Computed values

HSE06-D3(BJ)//r²SCAN+rVV10 gives the etch step (*Si)2(*SiH)SiH + I(g) → (*Si)2(*SiH)Si• + HI(g) (I• taking H) on Si(100)-(2×1), with one H on each dimer atom (1.18 nm² cell) (remark: its k-points omit Γ, so the gap may be too wide) a computed thin-slab energy gap before the reaction step, taking surface states into account of 2.12 eV, an energy of the highest occupied state of the initial slab, referenced to vacuum of -5.50 eV, a vacuum-referenced lowest unoccupied eigenvalue of the slab prior to the step of -3.38 eV, a computed electronic gap of the thin product slab (surface states included, no gas-phase products present) of 1.47 eV, a highest occupied orbital energy ε_HOMO of the slab relative to E_vac (post-step, any volatile product removed) of -5.30 eV and a vacuum-aligned lowest unoccupied level of the product slab, free of gaseous products of -3.83 eV.